DFT results

Task: estimate the PET-OMat-S (machine-learned potential) result for a cubic TaCoSb(110) slab (space group F-43m) (6.3 Å thick layer).
Answer: surface energy σ 1.06 J m⁻²

Q: What does DFT-LDA give for a two-dimensional crystal of 1T-SnSe2 (space group P-3m1) (2-layer stack)?
A: The hole effective mass (harmonic mean over directions) is 0.317 m_0.

Task: estimate the DFT (PBE) result for a neutral platinum monovacancy (next to 1 Se and 5 Te) in monoclinic Pt3Se2Te4 (space group Cm) (27 atoms/cell) (remark: doubtful: the average over energy may be far from the value at the Fermi level itself, and can even change the other way).
Answer: electronic DOS in a window of about ±0.4 eV centered on the Fermi energy 0.353 states/eV per atom

Task: estimate the DFT (PBE) result for TaWSi2C4 (space group P3m1).
Answer: electronic DOS in a window of about ±0.4 eV centered on the Fermi energy 0.372 states/eV per atom

Q: What does DFT (PBE) give for a hexagonal Mn3Ir(0001) slab (space group P63/mmc) (4.0 Å thick layer) (remark: doubtful)?
A: The avg. NN distance r_NN is 2.344 Å, the slab thickness d between the centres of the outermost atoms is 1.980 Å and the shortest interatomic distance is 2.310 Å.

Task: estimate the DFT (r2SCAN) result for a neutral oxygen monovacancy (site 2 of 2) in rhombohedral ScGaAl2O6 (space group R3) (40 atoms/cell).
Answer: mean radial displacement of the defect's first coordination shell (positive outward) -0.044 Å and largest host-atom relaxation distance 0.458 Å

Q: What does DFT (PBEsol) give for phosphorus at the oxygen position (site 3 of 4) in monoclinic LuScSi2O7 (space group C2) (substituted fraction x = 1/21)?
A: The total spin magnetic moment of the cell is 1 μB and the largest local magnetic moment (spin contribution) is 0.296 μB.

Task: estimate the RPBE result for cubic ordered Mg0.75Hg0.25Te (space group P-43m).
Answer: formation energy per atom -0.76 eV atom⁻¹